Simulation summary

| compound | symmetry | case | functional | remark | result |
|---|---|---|---|---|---|
| IrCu3 | P-6m2 | - | vdW-DF-C09 | - | formation energy 0.1 eV per atom |
| rhombohedral Y₂MoAl₃ | R3̄m | - | rSCAN | doubtful: it includes the strain energy of another functional's geometry | formation energy -0.5 eV per atom |
| ZrTi2SnS8 | P2/m | +0.75% biaxial strain in the (001) plane | r²SCAN+D3(BJ) | - | energy relative to the unstrained cell 1.206 meV/atom; mean in-plane stress, positive in tension 1.204 GPa |
| tetragonal LaSc₂Ni | P4/mmm | - | HISS+SOC | - | computed band gap 0.0 eV |